{"formula": "SiH4* dissociation to SiH3* + H* on Cl/Ru(0001) with 6.9 Cl atoms/nm²", "case": "cell cross-section 1.02 nm^2", "xc": "harmonic transition-state theory on r2SCAN+rVV10//rev-vdW-DF2", "remark": "the same calculation in rev-vdW-DF2 missed its lab check on clean surfaces' barriers; any barrier to entering the layer is left out", "log10 of the reactive uptake coefficient at 300 °C, excluding site blocking by the layer": 0.0}
{"formula": "decomposition of surface-bound MoO2F2 to surface-bound MoO2F and F on Mo(110) with 10.7 coadsorbed CO per nm²", "case": "cell cross-section 1.12 nm^2", "xc": "harmonic transition-state theory on rev-vdW-DF2", "remark": "this method missed its lab check on clean surfaces' barriers; the barrier may be too high, as the path starts above the reactants' lowest state; the layer rearranges into a higher form than its reference, and a lower one may exist; any barrier to entering the layer is left out; may be too fast, as any rise to the separated fragments isn't counted", "log10 of the reactive uptake coefficient at 300 °C, excluding site blocking by the layer": 0.0}